Computed values

- 4H-SiC, fluorine interstitial neighboring a vanadium atom occupying a silicon lattice site, 4H polytype, charge +1, spin 1/2, on the quasi-cubic site of Si, about C1 symmetry, nucleus: Si with 4 C at 1.82 to 1.97 Å and 1 V at 2.57 Å, 2.57 Å from the atom with the most spin: r2SCAN on HSE06 geometries (remark: the isotropic part lacks core polarization) isotropic ²⁹Si hyperfine coupling a -14.6 MHz, axial ²⁹Si hyperfine coupling b (A∥ = a + 2b) -0.84 MHz
- amorphous In-Ga-Zn oxide (In:Ga:Zn = 2:1:3), O atom (bonded to 3 In and 1 Zn; 2.71 Å from the defect) at an O vacancy (charge +2; the missing O was bonded to 2 In and 2 Zn; nearest metals Zn at 1.8 Å, In at 2.6 Å, Zn at 2.6 Å, In at 2.7 Å and In at 3.4 Å): r²SCAN (remark: such values missed their lab check; a learned potential made the glass; includes a lasting rearrangement of the glass) quadrupole coupling C_Q of ¹⁷O 1.65 MHz, field-gradient asymmetry η 0.39
- aqueous conversion of [Ga(C3H4N2)2(OH)(H2O)3]²⁺ (octahedral, singlet, ligand bound by 2 ring N, protonated at ring N ×2) to [Ga(C3H4N2)2(OH)(H2O)2]²⁺ (trigonal bipyramidal, singlet, ligand bound by 2 ring N, protonated at ring N ×2), balanced by liquid water; ligand, in any protonation state: imidazole: LC-ωPBE-D3(BJ)/SMD//B3LYP-D4 with no outer waters (remark: not checked against measurements) standard Gibbs energy change at 25 °C -4.9 kJ/mol
- decomposition of the NiI adsorbate to Ni and I adatoms on aluminum-terminated Ni2Al3(10-11): r2SCAN+rVV10//rev-vdW-DF2 (remark: the same calculation in rev-vdW-DF2 missed its lab check) activation barrier from the adsorbed reactant 0.55 eV
- bixbyite In2O3 in Ia-3, N on O's site next to interstitial H, net spin 1 μB at charge +1 and 0 μB at charge 0, in a metastable form at charge 0: HISS (remark: one charge is never the lowest (negative U); the host also self-traps holes; such values missed their lab check) emission width at 0 K (hole capture at charge 0) 0.47 eV
- α-cristobalite SiO2(101) with a single-silanol density of 4.9 nm⁻², band of the antisymmetric Al-O stretch of OH bonded to Al (mixed with the bend of OH bonded to Si; one mode per cell) at the reacting site before the step Al-O-H* + Hf(NMe2)4 → Al-O-Hf(NMe2)3* + HNMe2 (earlier: AlMe3 monomer binds at O-H and loses Me as CH4, then H2O replaces the grafted group's Me with OH, releasing CH4 (twice)), A_cell = 1.6 nm²: GGA-PBEsol (remark: not checked against measurements) infrared intensity (per cell, field normal to the surface) 41 km/mol
- RhAl in #221, V_Rh–Br complex: r2SCAN+rVV10 on rescaled r2SCAN geometries (remark: not checked against measurements; the small cell strains the interstitial, raising its energy) log10 of the vacancies per host atom needed to trap half of the Br (100 °C) -73.6, log10 of the vacancies per host atom needed to trap half of the Br (400 °C) -40.9, log10 of the vacancies per host atom needed to trap half of the Br (800 °C) -25.7
- β-Si3N4(0001) slab capped with 6.0 NH2/nm² and 6.0 NH/nm², etch step (*N)2SiF2 + HCl(g) + H2O(g) → (*N)SiClF2 + *NH + H2O(g) (HCl breaking the Si-N back bond, with H2O as the proton's relay; once the site has reacted with 1 HF; the site also has a dative bond to *NH2), 1.50 nm² slab model: rev-vdW-DF2//r2SCAN+rVV10 (remark: not checked against measurements; a lower adsorbed state, with the proton already passed, may exist) co-adsorption energy of both molecules before reaction (negative if bound) -1.01 eV